Computed values

r2SCAN on r2SCAN+rVV10 geometries run on hydroxylated monoclinic HfO2 (-111) facet with 2.3 terminal OH and 2.3 μ-OH groups per nm², adsorbed product of the step O-Hf(NMe2)3* + O → O-Hf(NMe2)2(NMeCH2)* + OH (earlier: Hf(NMe2)4 binds at O-H and loses NMe2 as HNMe2), adsorption density 0.76 nm⁻² (remark: the product may have lower forms) finished: adsorbate-induced vacuum level shift relative to the adsorbate-free surface = -0.59 eV